Calculated properties

At the r2SCAN+U level, VMgO2 (#166) shows a vibrational free energy (50 K) of 70 meV/atom, a vibrational free energy (100 K) of 69 meV/atom, a vibrational free energy (200 K) of 64 meV/atom, a vibrational free energy (298 K) of 52 meV/atom, a vibrational free energy (600 K) of -20 meV/atom and a vibrational free energy (1000 K) of -172 meV/atom. At the r2SCAN+U level, VTiF6 (#148) shows a vibrational free energy (50 K) of 55 meV/atom, a vibrational free energy (100 K) of 54 meV/atom, a vibrational free energy (200 K) of 43 meV/atom, a vibrational free energy (298 K) of 23 meV/atom, a vibrational free energy (600 K) of -74 meV/atom and a vibrational free energy (1000 K) of -260 meV/atom.